DFT results

Compound; Symmetry; Theory; Result; observed
Cu; Fm-3m; rSCAN; "density of states within about 0.2 eV of the Fermi energy 0.282 states/eV per atom; mean Fermi speed 11.57 10⁵ m/s"; -
27R-SiC; -; LDA; direction-averaged hole mass mh (harmonic mean) 0.645 m0; SiC (6H, P63mc): hole mass = 1 m_e